First-principles data

Task: estimate the PBEsol on rescaled r2SCAN geometries result for a free-standing 1.82 nm thick (001) film of HfSi2 [Cmcm] (10 atomic layers, 300 K, current along [100]) (remark: not checked against measurements).
Answer: ballistic-limit G/W (chemical potential shift Δμ = -0.2 eV) 8.02 G₀/nm, ballistic-limit G/W (chemical potential shift Δμ = -0.1 eV) 7.49 G₀/nm, ballistic-limit G/W (chemical potential shift Δμ = +0.1 eV) 5.14 G₀/nm and ballistic-limit G/W (chemical potential shift Δμ = +0.2 eV) 4.03 G₀/nm

Q: What does HSE06 ΔSCF on r2SCAN geometries give for Sc on Hf's site next to a vacancy of O in HfZrO4 [Pc] (polar orthorhombic phase, Hf and Zr in alternate (001) planes, charge -1, on the O site with 2 Hf at 2.13 to 2.25 Å and 2 Zr at 2.13 to 2.26 Å, atom: Hf with 6 O at 2.05 to 2.19 Å, 2.1 Å from the defect) (remark: such values missed their lab check, which had only other elements; the frozen core may make Hf's shifts 10 to 20% too large)?
A: The ΔBE(Hf 4f) vs. defect-free bulk is -1.04 eV.

Q: What does GGA-PBEsol give for F diffusion along the Σ7(321)[$\bar{1}$11] STGB in fcc Ir (remark: the same calculation in r2SCAN missed its lab check)?
A: The energy of F in the substitutional position above its ground-state configuration there is 0.00 eV, the ΔE(F_Ir–V_Ir) vs. the lowest-energy F configuration there is 0.54 eV and the energy penalty for interstitial occupancy by F relative to its most stable state there is 1.18 eV.

Q: What does r²SCAN give for an iodine dopant on a selenium site ($\mathrm{I_{Se}}$) in cubic MgZn$_3$Se$_4$ [No. 215] (alloy with an ordered atomic arrangement)?
A: The Bader charge of the I atom in charge state +1 is -0.56 e.

Q: What does CCSD(T)//ωB97X-D3(BJ) give for the gas-phase dissociative electron attachment e⁻ + SnMe(OMe)2 → SnMe(OMe) + OCH3⁻ (remark: not checked against measurements)?
A: The thermochemical threshold E$_{th}$(0 K) is 0.32 eV.

Task: estimate the ωB97M-V//ωB97X-D3(BJ) result for the gas-phase reaction Hf(OH)I$_3$ + H$_2$O → Hf(OH)$_2$I$_2$ + HI.
Answer: Eckart transmission coefficient for the highest-energy transition state at 100 °C 1.2, Eckart transmission coefficient for the highest-energy transition state at 200 °C 1.1, Eckart transmission coefficient for the highest-energy transition state at 300 °C 1.1 and Eckart transmission coefficient for the highest-energy transition state at 400 °C 1.1

Task: estimate the optB88-vdW//rev-vdW-DF2 result for adsorbed Ti(CH$_3$)Cl$_3$ on the Si-terminated (111) surface of C54-phase TiSi$_2$ at a N(CH$_3$)$_2$ precoverage of 3.7 nm⁻² (surface cell area 1.36 nm²) (remark: the same calculation in rev-vdW-DF2 missed its lab check on clean surfaces; an adsorbed state may be short-lived; it binds differently on the clean surface).
Answer: adsorption energy difference from the bare surface (positive if weaker) 0.41 eV

Q: What does r2SCAN+rVV10 give for the band of the antisymmetric Hf-O stretch of OH bonded to two Hf (mixed with the Hf-F stretch of F bonded to Hf and W; one mode per cell) at the reacting site after the step O-H* + WF6 → O-WF5* + HF on OH-covered monoclinic HfO$_2$($\bar{1}$11) (2.3 terminal OH nm⁻², 2.3 bridging OH nm⁻²) (cell area 1.3 nm²) (remark: such values missed their lab check in r2SCAN+rVV10; other bonds also changed, which the equation doesn't show; the product may have lower forms; less sure, as it couples to atoms that were held)?
A: The ν̃_harm is 426 cm⁻¹ and the harmonic wavenumber after deuteration (H → D) is 421 cm⁻¹.